Simulation summary

| formula | space group | functional | result |
|---|---|---|---|
| FeTh2B10 | Pbam | DFT (r2SCAN) | CIE 1976 lightness 69; CIELAB a* -1; b* 1; chroma (C*ab) 1 |
| Zn10Ag2Mg | Fmmm | DFT (r2SCAN) | elastic stiffness constant C44 55.9 GPa; elastic stiffness constant C55 9.9 GPa; elastic stiffness constant C66 34.6 GPa |